Crystal & Symmetry & System & Method & Remark & Result \\
\hline
NiCu2Si & I-4m2 & V_Ni× center, 32-atom supercell & r²SCAN-L & - & N(E) within ~0.4 eV of EF 0.406 states/eV per atom \\
Ca2PtAl3 & R-3m & C_i× center, 24 atoms per supercell, pure elements as reference & r²SCAN & - & formation energy E_f 2.19 eV \\
CrMoAs2 & Pmc21 & (010) face, 12.5 Å thick & SevenNet-0 (machine-learned potential) & - & surface energy 1.89 J m⁻² \\
K2PdS2 & Immm & (100) surface, 7.2 Å film & r²SCAN & - & electron affinity χ 2.34 eV \\
WSSe & Pmma & 2D form, thickness of 2 layers & rVV10 & doubtful & electron effective mass 0.48 m_e \\
Yb5Si3 & P63/mcm & (10-11) face, 11.9 Å thick & PBEsol & - & N(E) within ~0.2 eV of EF 3.897 states/eV per atom \\
Ta4SiSe8 & F-43m & Bi_Si center, 1 out of 4 & vdW-DF3-opt2 & - & N(E) within ~0.4 eV of EF 0.552 states/eV per atom \\
AgCu3In & P-1 & - & N12 & doubtful: it includes the strain energy of another functional's geometry & ΔEf 0.03 eV/atom \\